Task: estimate the HSE result for orthorhombic Ba2NaO12Sr2Ta3 (Fmmm, orthorhombic) (remark: doubtful: the cell and its end members may not have kept one structure).
Answer: mixing enthalpy with respect to Im-3m NaBa4Ta3O12 and Im-3m NaSr4Ta3O12 2.149 meV/atom

Q: What does r²SCAN give for rhombohedral BaNaO12Sr3Ta3 (R-3m, rhombohedral) (remark: doubtful: the cell and its end members may not have kept one structure)?
A: The mixing enthalpy with respect to Im-3m NaBa4Ta3O12 and Im-3m NaSr4Ta3O12 is 1.684 meV/atom.